IrRhZnGa (F-43m), Pd substituting for Ir, 25% Pd; PBEsol+SOC; D(E) averaged from about 0.4 eV below to about 0.4 eV above EF 0.243 states/eV per atom